Computed values

Crystal, Symmetry, Case, Method, Result, experiment
NaBaSc(BO3)2, R-3, -, DFT (r2SCAN), calculated lowest direct bandgap 4.62 eV, -
YBiCl6 (yttrium bismuth chloride), Amm2, -, r2SCAN+rVV10, formation energy -1.97 eV per atom, -
"SnSe containing 10^18.35 Na atoms/cm³, grown at 700 °C and anion richness 1 (0 = anion-poor, 1 = anion-rich)", -, -, our DFT code (r2SCAN), log₁₀(p/cm⁻³) 20.40; compensating charge density (log10 of the value in cm⁻³) 15.57; log₁₀(solubility/cm⁻³) 20.67; supersaturation in energy terms -0.555 eV, -
intermetallic La2Rh, I4/mcm, -, DFT (PBE), theoretical density 7.44 g/cm³; ΔE vs. competing phases 104 meV/atom; E_coh per atom 5.20 eV per atom; density of states at the Fermi energy 1.37 per eV per atom, -
CdZnSiO4, I212121, -, DFT (PBEsol), magnetic moment 0.00 Bohr magnetons per atom, -
Lu3Zr7Pt6, Amm2, -, DFT (r2SCAN), calculated E_g 0.00 eV, -
NaErCl4, P2/c, "element: Na, temperature: 600, vacancies: 2", "PET-OMat corrected by r2SCAN+rVV10, by classical dynamics", activation energy of sodium self-diffusion with 2% vacancies on the sodium sublattice from molecular dynamics with a DFT-corrected interatomic potential 0.95 eV, -
Rb2GeTeO6, P-31c, -, DFT (r2SCAN), formation energy -1.60 eV per atom, -
B1 cesium hydride, -, -, DFT (r2SCAN), theoretical density 3.43 g/cm³; ΔE vs. competing phases -63 meV/atom; E_coh per atom 1.77 eV per atom, "density 3.42 g/cm³ (rock salt, direct determination), cohesive energy 82.7 kcal/mol (298 K)"
BaLa2PtO5, P4/mbm, -, DFT (r2SCAN), formation energy -2.90 eV per atom, -
"Ag with 0.14% Cu, 40 nm grains and Σ5(310) boundaries", -, -, VASP (PBEsol) with Borisov's relation, E_a(Ag) at the annealed GB coverage 0.331 eV; solute retained in the grain interiors 0.122 at%; seg. energy -0.227 eV, -
Ga2HfI6 (gallium hafnium iodide), P21/c, -, r2SCAN+rVV10, theoretical density 5.45 g/cm³; ΔE vs. competing phases 14 meV/atom; E_coh per atom 3.11 eV per atom, -